DFT results

1. B20 MnSi, (001) surface, 4.4 Å thick film: PW91 work function 4.39 eV
2. CoCuAl [F-43m], (110) surface, 9.7 Å film: GGA-PBE work function 4.08 eV
3. alpha-Nb2C [No. 62], (100) surface, 21.7 Å thick film: GGA-PBEsol work function 3.35 eV
4. FeSi-type PtAl, (001) surface, 9.8 Å thick film: LDA work function 4.78 eV
5. Au5CuSn6 [No. 164], (10-10) surface, 11.2 Å thick film: r²SCAN work function 4.46 eV
6. TiSb2 [No. 140], (101) surface, 8.7 Å thick film: r²SCAN work function 4.14 eV
7. L11 NiCu, (11-20) surface, 4.9 Å thick film: RPBE work function 3.90 eV
8. W3Ni [No. 221], (111) surface, 11.2 Å thick film: GGA-PBEsol work function 5.12 eV